Calculated properties

Task: estimate the DFT-r2SCAN result for RhRuV$_2$ (space group C2/m).
Answer: maximum spin moment within an atomic sphere 0.77 μB

Q: What does DFT-r2SCAN give for Y2Ir4ZnGe3 (space group P-4m2)?
A: The bulk resistivity times mean free path along the axis where the product is largest is 18.2 ×10⁻¹⁶ Ω m².

Task: estimate the DFT-r2SCAN result for AgS$_2$Sc (space group R$\bar{3}$m).
Answer: ∂E$_g$/∂p -69.6 meV/GPa, computed bandgap volume deformation potential α$_V$ 4.01 eV, computed volume deformation potential of the minimum direct band gap 3.74 eV and modulus of hydrostatic compression 57.5 GPa

Task: estimate the r2SCAN + spin-orbit coupling result for La$_2$LuO$_7$Sb (space group Imma).
Answer: spin splitting ΔE$_{VB}$ 0.00 meV, spin-splitting coefficient α$_{VB}$ 0.00 eV Å, spin-splitting energy ΔE (CB) 0.00 meV and conduction-band spin-splitting coefficient α 0.00 eV Å

Q: What does r2SCAN+rVV10 give for Ag$_2$BaScSe$_4$ (space group I222)?
A: The formation energy from the elements is -1.18 eV per atom.

Task: estimate the r2SCAN+rVV10 result for rhenium(III) bromide (ReBr$_3$) (space group R$\bar{3}$m).
Answer: compression modulus 15 GPa

Q: What does DFT-r2SCAN give for Na$_2$P$_3$Si$_3$ (space group C2/m)?
A: The electron effective mass m$_e$* along the b direction is 0.44 m_e, the conduction-band effective mass at 10° from [101] is 2.0 m_e and the conduction-band effective mass at 15° from [10$\bar{1}$] is 3.8 m_e.

Task: estimate the DFT-r2SCAN result for CuHf$_4$P (space group P4/mcc).
Answer: optical absorption per unit volume of a small spherical particle in water between 400 and 700 nm 16 μm²/μm³ and optical absorption per unit volume of a small spherical particle in water between 700 and 1350 nm 5.1 μm²/μm³

Q: What does r2SCAN+rVV10 shifted to the HSE06 gap give for (C$_2$H$_5$N$_4$)(NO$_3$) (space group Cc)?
A: The RI at 589 nm (33° from the c axis) is 1.56, the refractive index n$_b$ at 589 nm is 1.70 and the n(589 nm) at 25° from the a axis is 1.75.

Task: estimate the DFT-r2SCAN result for O$_{11}$PbTe$_5$ (space group C2/c).
Answer: electron occupation of the 6s subshell per lead atom 1.9, normalized first moment of the occupied Pb 6s projected density of states about the VBM -5.35 eV, electron occupation of the 6p subshell per lead atom 0.9, normalized first moment of the occupied Pb 6p projected density of states about the VBM -3.09 eV, electron occupation of the 5s subshell per tellurium atom 1.4 and normalized first moment of the occupied Te 5s projected density of states about the VBM -8.31 eV

Task: estimate the DFT-r2SCAN result for AgAl$_4$Au$_3$Sr$_2$ (space group P$\bar{4}$m2) (remark: metallic, and in good metals electrons carry most of the heat).
Answer: Pugh's ductility index (B/G) 2.62, longitudinal sound velocity v$_L$ 3.95 km s⁻¹, transverse speed of sound 1.99 km s⁻¹, average sound velocity 2.23 km s⁻¹, characteristic Debye temperature Θ 239 K and minimum lattice thermal conductivity 0.57 W/(m·K)

Q: What does DFT-r2SCAN give for FeNiPt$_2$ (space group P4/mmm)?
A: The average Bader charge of Fe is 0.80 e, the average Bader charge of Ni is 0.39 e and the average Bader charge of Pt is -0.60 e.

Task: estimate the DFT-r2SCAN result for BaNb$_5$O$_8$ (space group P4/m).
Answer: C$_{11}$ 285 GPa, C$_{12}$ 148 GPa, C$_{13}$ 78.1 GPa, C$_{33}$ 525 GPa, C$_{44}$ 84.1 GPa and C$_{66}$ 66.6 GPa

Task: estimate the DFT-r2SCAN result for Au$_2$Ba$_8$GaRh (space group Cmmm).
Answer: optical absorption per unit volume of a small spherical particle in water between 400 and 700 nm 44 μm²/μm³ and optical absorption per unit volume of a small spherical particle in water between 700 and 1350 nm 7.5 μm²/μm³

Q: What does DFT-r2SCAN give for Ru5CuAl6 (space group Immm)?
A: The average imaginary part of the interband relative permittivity (800–2500 nm) is 30.

Task: estimate the r2SCAN+U shifted to the HSE06 gap result for BaF$_6$NiSr (space group P$\bar{3}$1c).
Answer: energy at which direct absorption first reaches 1 per micrometre 7.99 eV, computed absorption onset relative to the band gap 1.49 eV, energy at which direct absorption first reaches 10 per micrometre 8.23 eV, α$_{dir}$(589 nm) 0.00 per μm and ideal solar cell efficiency for a 0.5 μm thick absorber with direct absorption only 0.0 %